Task: estimate the Boltzmann equation in PET-MAD, on a structure that the potential relaxed and DFT didn't result for O6 Pt3 Zn1 (space group Cmmm, No. 65) (temperature: 300).
Answer: off-diagonal fraction κ_OD/κ_L at 300 K (phonon Boltzmann transport, MLFF) 1.00 %, 4ph share of the total scattering rate of heat-carrying phonons at 300 K (phonon BTE with an ML potential) 9.0 %, MLIP-BTE mean free path Λ_50 at 50% thermal conductivity accumulation at 300 K 100.8 nm, lattice thermal conductivity κ_a at 300 K (Boltzmann transport, ML potential) 21.91 W/(m·K), κ_L along b at 300 K (BTE, MLIP) 16.43 W/(m·K) and phonon thermal conductivity along the c axis at 300 K from the BTE with an ML potential 32.06 W/(m·K)

Q: What does r2SCAN+rVV10 give for Al1 Ge1 O6 Pb1 Sr1 (space group F4̄3m, No. 216) (remark: the magnetic order is undecided)?
A: The total magnetic moment per atom is 0.05 Bohr magnetons per atom.